DFT results

We ran r2SCAN+rVV10 with HSE06 band edges on the monoclinic Zn3Mo2O9(001)/tetragonal barium tungstate (112) interface and found that its hole barrier from Zn3Mo2O9 into BaWO4 is 1.40 eV and its electron barrier from BaWO4 into Zn3Mo2O9 is -0.414 eV.